Hf₂Ni₄ZnAl(101̄0) [No. 164], film thickness 10.5 Å by HSE03 => calculated bandgap 0.0 eV
Fe₃Co₃Pt₂Ni₂ [No. 99] by DFT (PBEsol) => aggregate shear-wave velocity V_S 2.565 km/s, Debye temperature from elastic wave velocities 377.6 K
Hf3TaC2N2 [Cmmm], neutral Hf vacancy (next to 2 C and 4 N), 32-atom cell, from the pure elements by DFT (PBEsol) => formation energy E_f 3.8 eV
MgCdSSe [P4/mmm], (110) surface, 10.9 Å film by r²SCAN+SOC (remark: doubtful: it includes the strain energy of another functional's geometry) => specific surface energy 0.3 J m⁻²
Na₂Fe₂OSe₂(100) [No. 139], film thickness 6.0 Å by DFT (r2SCAN) => work function 3.5 eV
Fe₂Co₃Ni₄ [No. 12], Pd_Ni (next to 5 Co, 2 Fe and 5 Ni), sublattice concentration 1/16 by DFT (r2SCAN) => electronic DOS in a window of about ±0.4 eV centered on the Fermi energy 0.749 states/eV per atom, near-E_F spin polarization -63.23 %, cell spin magnetic moment 55.45 μ_B, highest spin moment of any atom 3.080 μ_B
SnW₂MoS₈ [No. 187], Cl_S (site 2 of 4), sublattice concentration 1/24 by rev-vdW-DF2 (remark: doubtful: it includes the strain energy of another functional's geometry) => substitution energy 1.4 eV
In₃Se [No. 166], P_Se, sublattice concentration 1/7 by r²SCAN-L => electronic DOS in a window of about ±0.4 eV centered on the Fermi energy 0.379 states/eV per atom
Ni8CuSn2Sb [Cm], neutral Cu vacancy, 48-atom cell by DFT (r2SCAN) => electronic DOS in a window of about ±0.4 eV centered on the Fermi energy 0.786 states/eV per atom
nickel selenide (NiSe), (0001)-oriented film, approximately 8 Å thick, with Te on the outermost Se sites by DFT (PBEsol) => mean nearest-neighbour distance 2.341 Å, distance between the outermost atomic planes 6.255 Å, distance from a substituted site to the nearest host atom in the film 2.413 Å
MgAg₁₂Sn₃ [No. 123], Mg_Ag[0] (site 2 of 5), 32-atom supercell, referenced to the pure elements by PET-OMat-S (machine-learned potential) => formation energy E_f -0.4 eV
Mo₃B₂ [No. 127], Zn_Mo (6-fold site), sublattice concentration 1/18 by hybrid DFT (HSE06) => substitution energy 2.2 eV